## gaseous SnMe3(NiPr2), name: (diisopropylamido)trimethyltin
ωB97M-V//ωB97X-D3(BJ) results
remark: the ion is at best metastable
portion of the geometry-optimised anion's extra-electron orbital falling outside the shells occupied in the free atoms: 6 %
r_rms of the extra electron's orbital in the relaxed anion: 2.4 Å

## rutile GeO₂ (space group P4₂/mnm, No. 136), Cd substituting for Ge, total spin moment of 1 μB in the -1 charge state and 0 μB in the -2 charge state
HISS results
remark: from an extrapolated curve; such barriers missed their lab check, and real ones can be far lower
classical activation energy for hole capture at charge -2, from the CC diagram: 0.32 eV

## precursor complex for gas-phase protolysis, CoCl₂ + (CH₃)₃CNH₂ → Co((CH₃)₃CNH)Cl + HCl, S = 3/2
ωB97X-D3(BJ) results
H–Cl separation for the bond created by the reaction: 2.96 Å
hydrogen-chlorine bond order from Mayer analysis for the bond that the reaction forms: 0.03

## GaN, Ca-As pair (Ca_Ga–As_N), charge 0, spin 1/2, about C3v symmetry, nucleus: N with 3 Ga at 1.88 to 1.91 Å and 1 Ca at 2.19 Å, 3.52 Å from the atom with the most spin, mean of 3 alike
PBEsol on HSE06 geometries results
isotropic hyperfine parameter A_iso of ¹⁴N: 1.17 MHz
nitrogen-14 anisotropic hyperfine parameter (A∥ − a)/2: 1.59 MHz
¹⁴N nuclear quadrupole coupling constant: -2.81 MHz
∫(ρ↑ − ρ↓) dV over the atom's Voronoi cell: 0.031 electrons

## Ge(100)-(2×1), with one H on each dimer atom, O atom (in HO3Ru; bonded to Ru, and to Ge of the surface) of reacted RuO4 (split into GeHO3Ru (with GeH from the slab, on Ge) and O (on Ge)), coverage 0.78 per nm²
HSE06 ΔSCF on r2SCAN+rVV10 geometries results
remark: its lab check passed, but had no case like this; other products may be lower; less sure, as electrons probably drifted into a level that the hole pulls down
binding energy Eb of the oxygen 1s level with respect to the vacuum level of the surface without adsorbates (calibrated to one measured line): 533.86 eV

## α-cristobalite SiO2(101) with 4.9 single silanols per nm², reaction O-Co(iPr-amd)* + H2O + H2O → O-Co(OH)* + HiPr-amd + H2O (co-reactant's ligand exchange; following O-H* + Co(iPr-amd)2 → O-Co(iPr-amd)* + HiPr-amd; the grafted Co is bonded to one O and one OH of the surface; iPr-amd = N,N'-diisopropylacetamidinato), 1.63 nm² cell
transition-state theory on ωB97M-V//r2SCAN+rVV10 results
remark: r2SCAN+rVV10 missed its lab check on barriers; the products lie above the transition state; the reference surface isn't in its lowest form; the reference surface relaxed to a lower form
log10 of the rate constant in s⁻¹ from the adsorbed state at 100 °C: 8.7
log10 of the rate constant in s⁻¹ from the adsorbed state at 200 °C: 9.4
log10 of the rate constant in s⁻¹ from the adsorbed state at 300 °C: 9.8
log10 of the rate constant in s⁻¹ from the adsorbed state at 400 °C: 10.1

## bare (011̄2) facet of Cr₂O₃, reaction Cr* + 3 CH3COOH(g) → Cr vacancy holding 3 H + Cr(CH3COO)3(g) at a top Cr atom (originally bonded to 5 O), periodic surface cell, 1.32 nm² in area
RPBE//r2SCAN+rVV10 results
remark: r2SCAN+rVV10 missed its lab check on which materials etch; the last uptake includes an O atom's return to its site
energy of the overall reaction per atom removed: -0.75 eV

## initially clean rutile SnO₂(110) with 3.1 O atoms per nm² each replaced by 2 Br atoms, removal of one surface atom as SnBr4(g), periodic surface cell, 1.29 nm² in area
r2SCAN+rVV10 results
remark: not checked against measurements; an upper bound; sensitive to the slab's thickness
energy required for removal at the least strongly held site found, any ligands being taken from the surface: 4.49 eV

## amorphous In-Ga-Zn-O (In:Ga:Zn = 1:4:1), Ga atom (bonded to 4 O at 1.81 to 1.92 Å) (the lower in coupling of 2 such), pristine structure from quench run 3
HSE06 on r2SCAN geometries results
remark: such values missed their lab check; a learned potential made the glass
⁷¹Ga quadrupole coupling constant (C_Q): -20.4 MHz

## MgO, Ti-B pair (Ti_Mg–B_Mg), spin-3/2 center with charge 0 and roughly C1 symmetry
HSE06 hybrid DFT results
remark: a state with opposed spins is lower; the ground state is unsure
net spin magnetization summed over all B sites: 0.67 electrons
net spin magnetization summed over all Mg sites: 0.12 electrons
net spin magnetization summed over all O sites: 0.53 electrons
net spin magnetization summed over all Ti sites: 1.68 electrons

## interstitial oxygen near the Si(001)/SiO₂ interface (model 3), within amorphous SiO₂, 2.4 Å off interface 1, attached to 2 Si in charge state q = 0, to 2 Si in charge state q = -2
HSE06 hybrid DFT results
remark: one site in one model; the defect moves or rebonds away from this site; its depth differs with its charge
net magnetic moment (spin only) in charge state -1: 1 μB
nearest-neighbour distance of the O atom (O–Si), q = -1: 1.580 Å
intrinsic atomic orbital charge, O atom, q = -1: -0.90 e
peak single-atom spin from Hirshfeld population analysis, on O, in the -1 charge state: 0.81 μB

## HfSiO₄ (space group I4₁/amd, No. 141), Mn substituting for Hf, charge -1, spin 2, about C2v symmetry, nucleus: O with 1 Si at 1.63 Å, 1 Mn at 2.10 Å and 1 Hf at 2.21 Å, 2.1 Å from the atom with the most spin, mean of 2 alike
PBEsol on HSE06 geometries results
isotropic hyperfine interaction with the oxygen-17 nucleus: -9.91 MHz
A_dip(¹⁷O) (A∥ = A_iso + 2A_dip): -0.70 MHz
∫(ρ↑ − ρ↓) dV over the atom's Voronoi cell: 0.034 electrons

## Ca-doped Sr₅Ti₄O₁₃ (Ruddlesden-Popper phase, 2 Sr replaced per 2 formula units), lowest arrangement found, stress-free, space group Cc, the ideal Ruddlesden-Popper cell's axes a ≤ b
DFT-LDA results
remark: not checked against measurements; includes local shifts around the defects
average Ti polar off-centering along a: 0.022 Å
site-averaged Ti polar displacement δb: 0.022 Å
average polar shift of Ti in the c direction: 0.004 Å

## ZnInGaO₄ (space group R3m, No. 160), Co substituting for In
G0W0 from r2SCAN + r2SCAN relaxation energies results
remark: less sure for a partly filled d or f shell; the host's gap may be too narrow; not converged with the cell's size; not checked against measurements
(0/1+) CTL above the VBM: 1.38 eV

## Ga-Zn-O in the amorphous phase (Ga:Zn at. ratio 1:1), O atom (bonded to 2 Ga and 2 Zn; 2.64 Å from the defect) at an O vacancy holding one H (charge -1; as H on metal; the missing O was bonded to 2 Ga and 1 Zn; nearest metals Ga at 1.8 Å, Ga at 1.8 Å, Zn at 2.4 Å, Zn at 3.0 Å and Zn at 3.3 Å)
r2SCAN meta-GGA results
remark: such values missed their lab check; a learned potential made the glass; metals trap two of the electrons
¹⁷O C_Q: 4.02 MHz
electric-field-gradient (EFG) asymmetry η: 0.50

## baddeleyite-type HfO₂, Ti-Lu pair (Ti_Hf–Lu_Hf), charge +2, spin 3/2, about C1 symmetry, nucleus: Ti with 7 O at 1.83 to 2.21 Å, part of the defect, 2.12 Å from the atom with the most spin
DD-PBE0 on HSE06 geometries results
remark: transition-metal guests' couplings missed their lab check; the orbital term is left out, and may be large
axial component of the ⁴⁷Ti hyperfine tensor, (A∥ − a_iso)/2: -0.05 MHz

## rearranged form of hydroxylated tetragonal SrTiO3(001), SrO-ended, with OH that bridge two Sr and lattice OH, after replacing 5.0 OH per nm² by Br, removal of one surface atom as SrBr2(g), 1.21 nm² cell
RPBE//r2SCAN+rVV10 results
remark: not checked against measurements; a rebuilt layer, which a real surface needn't reach; an upper bound
energy required for removal at the least strongly held site found, any ligands being taken from the surface: 2.24 eV

## reaction Ti(N(CH3)2)3Cp(g) + 4 Al(CH3)3(g) + 9/2 H2(g) → Al3Ti(s) + AlCp(g) + 3 HCN(g) + 15 CH4(g)
optB88-vdW//rev-vdW-DF2 results
remark: this method missed its lab check, putting depositions too far uphill
ΔE_elec of reaction: -2.07 eV
reaction free energy at 200 °C with each gas at 1 bar: -7.03 eV
reaction free energy at 300 °C with each gas at 1 bar: -8.10 eV
reaction free energy at 400 °C with each gas at 1 bar: -9.13 eV

## aqueous oxidation of the Si-H bond of SiH₂(SiH₃)-H (a cluster model of silicon) by H₂O₂ with NH₃, 3 additional explicit solvent waters, etchant standard state 1 mol/L, etchant pieces together from the start, non-lowest alternative, single-step oxidation
ωB97M-V/SMD//B3LYP-D4 results
remark: this method missed its lab check
largest free energy barrier at 25 °C measured from the reactants or any preceding minimum: 116.7 kJ/mol

## cubic diamond (C), H-vacancy pair (Hᵢ–V_C), charge -2, Cs symmetry, local vibrational mode: the 2nd highest of 2, a bend or wag of H across its bond to C
RPBE at r2SCAN's lattice results
remark: may depend on the cell's size and k-points
harmonic vibrational frequency: 1420 1/cm

## layered hexagonal (held flat) ZnS with Ca on 4.17% of the cation sites, stress-free, one quasi-random Zn46Ca2S48 cell
DFT (PBEsol) results
remark: not checked against measurements
energy relative to the wurtzite phase: 310.0 meV per formula unit

## gaseous InMeEt, name: ethyl(methyl)indium
binary-encounter-Bethe (BEB) theory on G0W0 levels//ωB97X-D3(BJ) results
remark: not checked against measurements
total ionization cross section at an incident electron energy of 8 eV: 0.230 Å²
total ionization cross section at an incident electron energy of 10 eV: 0.816 Å²
total ionization cross section at an incident electron energy of 12 eV: 1.50 Å²
total ionization cross section at an incident electron energy of 15 eV: 3.15 Å²
total ionization cross section at an incident electron energy of 20 eV: 6.35 Å²
total ionization cross section at an incident electron energy of 30 eV: 10.7 Å²

## amorphous In-Ga-Zn-O (In:Ga:Zn = 10:1:1), O atom (bonded to 4 In; 3.64 Å from the defect) at an O vacancy holding two H (charge +2; as one H on metal and a hydroxyl; the missing O was bonded to 2 In and 1 Ga; nearest metals Ga at 1.8 Å, In at 2.0 Å, In at 2.3 Å, In at 3.2 Å and In at 3.5 Å)
r2SCAN meta-GGA results
remark: not checked against measurements; a learned potential made the glass; without the cell's charged background, about 0.2 eV higher per unit of positive charge; with the core hole its sign may differ
initial-state O 1s binding energy relative to the average for oxygen in the defect-free film: -0.19 eV
defect-induced initial-state shift in the O 1s binding energy of the same atom: 0.00 eV

## vanadium on Mo's site in free-standing monolayer MoSi2N4
HSE06 hybrid DFT results
lowest-energy charge state for a mid-gap Fermi level: -1 e
q_max (stable charge states): 0.00 e
stable charge state, min.: -1 e

## amorphous Ga-Zn oxide (Ga:Zn = 5:1), O atom (bonded to 2 Ga and 1 Zn; to 3 Ga and 1 Zn without the defect; 3.49 Å from the defect) at an O vacancy holding two H (charge +2; as one H on metal and a hydroxyl; the missing O was bonded to 3 Ga; nearest metals Ga at 1.9 Å, Ga at 2.0 Å, Ga at 2.1 Å, Zn at 3.0 Å and Ga at 3.1 Å)
LAK on r2SCAN geometries results
remark: such values missed their lab check; a learned potential made the glass
¹⁷O C_Q: 3.02 MHz

## Ca solute at the Σ9(114)[11̄0] STGB in bcc Mo, 1 solute atom per 0.84 nm²
r2SCAN meta-GGA results
remark: only its sign was checked against measurements
Rice-Wang change in work of separation per solute atom, solute left in its as-cleaved position (negative if embrittling): -1.59 eV
W_sep(segregated) − W_sep(clean), as-cleaved solute position: -0.30 J m-2

## Pca2₁ Hf₀.₇₅Zr₀.₂₅O₂ with 6.25% La on cation sites, compensated by vacancies on 1.56% of O sites, zero external stress, single Hf₂₃Zr₇La₂O₆₃ SQS cell, concerted ferroelectric switching by O migration across the cation layers via Pbcm
r2SCAN meta-GGA results
remark: the same calculation in r2SCAN+rVV10 missed its lab check; real films switch at far lower fields
forward intrinsic coercive field (maximum-slope estimate from the switching path): 17.9 MV/cm
Ec,int from the path's maximum slope, backward direction: 17.5 MV/cm

## O migration toward the surface in a ferromagnetic Co(0001) slab, adsorbed oxygen at 4.2 atoms per nm² (2 per cell), only the most loosely bound atom below the surface, moving from its most favorable site between 2.15 and 4.3 Å deep to the most favorable one at most 2.15 Å deep
RPBE + harmonic transition-state theory on rescaled rev-vdW-DF2 geometries and vibrations results
remark: not checked against measurements; a lower route may have been missed
log₁₀(k/s⁻¹) at 200 °C: -1.0
log₁₀(k/s⁻¹) at 300 °C: 1.4
log₁₀(k/s⁻¹) at 400 °C: 3.1

## O vacancy near the a-HfO₂/monolayer-WS₂ interface, distance to interface 1 = 6.1 Å, in a-HfO₂, Hf coordination number 3
HSE06+D3(BJ) results
remark: one site in one model; one charge is only metastable; includes a wider rearrangement of the stack; not converged with the cell's size; a lower structure may be missing; this method missed its lab check; includes rebonding
ΔQ (+2/0): 25.5 amu^½ Å

## ligand redistribution SnH₃(CH₃)(g) + BH₃(g) → SnH₄(g) + BH₂CH₃(g)
transition-state theory with Eckart tunneling on PW6B95-D3(BJ)//ωB97X-D3(BJ) results
remark: not checked against measurements
base-10 logarithm of the limiting high-pressure rate constant k∞ in cm³ molecule⁻¹ s⁻¹ at 100 °C: -17.8
base-10 logarithm of the limiting high-pressure rate constant k∞ in cm³ molecule⁻¹ s⁻¹ at 200 °C: -16.8
base-10 logarithm of the limiting high-pressure rate constant k∞ in cm³ molecule⁻¹ s⁻¹ at 300 °C: -16.1
base-10 logarithm of the limiting high-pressure rate constant k∞ in cm³ molecule⁻¹ s⁻¹ at 400 °C: -15.6

## reaction Ni(dmap)2(g) + 4 SiH3Cl(g) → NiSi2(s) + Hdmap(g) + CH3N(CH3)CH2C(CH3)O(g) + 2 SiH2Cl2(g) + 4 H2(g), Hdmap: 1-dimethylamino-2-propanol, dmap: 1-dimethylamino-2-propoxide
optB88-vdW//rev-vdW-DF2 results
remark: this method missed its lab check, putting depositions too far uphill
ΔE_elec of reaction: -0.99 eV
reaction free energy at 200 °C with each gas at 1 bar: -3.21 eV
reaction free energy at 300 °C with each gas at 1 bar: -3.63 eV
reaction free energy at 400 °C with each gas at 1 bar: -4.06 eV

## the reaction HI* → H* + I* on Ru(0001) precovered with 11.8 O per nm², 1.02 nm² cell
r2SCAN+rVV10//rev-vdW-DF2 results
remark: the same calculation in rev-vdW-DF2 missed its lab check on clean surfaces' barriers; the clean surface's value is doubtful; the saddle is mainly another motion than the bond's breaking
TS energy shift, covered minus clean surface, gas-referenced: 0.43 eV